{"formula": "fluorine incorporated in place of oxygen in an amorphous oxide of In, Ga and Zn in the atomic ratio 2:3:1", "case": "at an O site originally bonded to Ga at 1.95 Å, Ga at 2.12 Å, In at 2.13 Å, In at 2.30 Å", "xc": "DFT-r2SCAN", "remark": "a learned potential made the glass; not checked against measurements; one site in one model; in a larger cell the conduction band may take its electrons", "(1-/1+) thermodynamic transition level below the conduction band edge [eV]": -0.56}
{"formula": "the gas-phase dissociation WH3 → WH2 + H", "xc": "PBE0-D3(BJ)//ωB97X-D3(BJ)", "remark": "not checked against measurements", "BDE at 0 K [eV]": 2.79}
{"formula": "In(acac)3 adsorbed on bare wurtzite ZnO(10-10)", "case": "coverage 0.54 per nm², intact", "xc": "r²SCAN+rVV10", "remark": "partly dissociated, with a bond stretched by over 18%", "q_ads (Bader, net) [e]": -0.05, "vacuum level shift upon adsorption [eV]": -1.22}
{"formula": "decomposition of surface-bound C₂H₆ to surface-bound C₂H₅ and hydrogen adatom on Ru(10-15)", "xc": "harmonic transition-state theory on RPBE//rev-vdW-DF2", "log10 of the site-normalized backward rate constant in s⁻¹ at unit coverages, 300 °C": 5.8, "log10 of the probability of reaction per surface impingement from the gas at 300 °C": -8.3}